Calculated properties

## lanthanum fluoride [P6₃/mmc]
r2SCAN results
electronic permittivity: 2.76
lowest optical vibration: 68 cm⁻¹
top vibration frequency: 462 cm⁻¹

## Zn(OH)I [Cc]
r2SCAN results
electronic permittivity: 3.35